Computed values

| crystal | space group | system | method | remark | result |
|---|---|---|---|---|---|
| AgAuSe4 | #13 | at 300 K | r²SCAN | - | median speed of the phonons responsible for heat conduction along the hardest heat-flow direction 1.0 km s⁻¹; median τ_ph (heat carriers, lowest-κ direction) 23 ps |
| MgTiO3 | P-1 | at 600 K | r²SCAN | - | phononic part of the thermal conductivity 6.1 W/mK; lattice contribution to thermal conductivity in the isotopically pure limit 6.2 W/mK; lattice thermal conductivity at a grain size of 100 nm 4.6 W/mK; lattice thermal diffusivity 2.3 mm²/s; constant-volume heat capacity 2.65 MJ/(m³ K); mode-heat-capacity-weighted average anharmonic linewidth as a percentage of frequency 4.4 |
| NdO6Sr2Ta | #14 | - | r²SCAN | - | high-frequency dielectric constant ε_∞ 4.11; ionic dielectric constant ε_ion 26.0; real part of the refractive index 2.03; birefringence 0.016; sub-bandgap reflectance 0.115; high-frequency polarizability α_∞ 18.0 Å³ per formula unit |
| CrGdO4 | #98 | - | r²SCAN+U and HSE06 | signs depend on the cell's orientation | piezoelectric strain constant d14 -3.2 pC/N |
| KTe2Y | #166 | conduction-band electrons | HSE06 + spin-orbit coupling | - | Seebeck coefficient S at T = 600 K and doping concentration 1e+18 cm⁻³ -621 μV/K; Seebeck coefficient S at T = 600 K and doping concentration 1e+19 cm⁻³ -424 μV/K; Seebeck coefficient S at T = 600 K and doping concentration 1e+20 cm⁻³ -232 μV/K; Seebeck coefficient S at T = 600 K and doping concentration 1e+21 cm⁻³ -83 μV/K |
| defect chalcopyrite HgGa2Te4 | I-4 | at 300 K | r²SCAN+rVV10 | - | cubic force at classical thermal amplitudes (% of harmonic) 20; 100 × τ_4ph⁻¹/τ_total⁻¹ for heat-carrying modes 14; coherences' conductivity κ_C as a percentage of total lattice thermal conductivity 2 |
| CuDySn | #186 | - | r²SCAN + spin-orbit coupling | The undoped crystal's own electrons and holes change the coefficient by 10 μV/K or more up to 10²⁰ per cm³ at 300 K, up to 10²⁰ at 600 K and up to 10²¹ at 900 K, and the second set's often at heavier doping and lower temperature too. Those values, of which some even have their sign reversed, hang on the overlap, and on giving electrons and holes the same relaxation time. r2SCAN can close a real gap. In the DFT code and without spin-orbit coupling, HSE06 gives these bands no gap | number density of carriers of each sign without doping at room temperature 4.3e+20 per cm³; number density of carriers of each sign without doping at 600 K 4.6e+20 per cm³; number density of carriers of each sign without doping at 900 K 5.1e+20 per cm³ |
| Ba2Hf7O16 | R-3 | at 300 K | r²SCAN | - | phonon thermal conductivity along the a axis 3.9 W/mK; lattice thermal conductivity along the b axis 3.9 W/mK; κ_L along c 6.1 W/mK |